At the r2SCAN with HSE06 band edges level, Pd_Al in monoclinic Al7BN8 [Cm] (ordered alloy, Wyckoff position 4b coordinated by 4 N atoms at 1.90 Å on average, using elemental reservoirs) (remark: not checked against measurements) shows a formation energy with Fermi level in mid gap of 6.69 eV and a most stable charge with Fermi level in mid gap of -1 e.